formula, system, functional, transition-state interatomic distance of the Ta–N bond made in the reaction [Å], d(Ta–Cl) at the TS (bond cleaved) [Å], lower bound on the imaginary frequency of the transition state [1/cm]
θ-TaN(0001) terminated by a full layer of NH at the sites of the next N layer, "reaction N-TaCl4* + NH2 → N-TaCl3(NH2)* + Cl (ligand's substitution by a radical; following N-H* + TaCl5 → N-TaCl4* + HCl; the grafted Ta is bonded to one N of the surface), 0.89 nm² cell", r²SCAN+rVV10, 1.97, 3.17, 103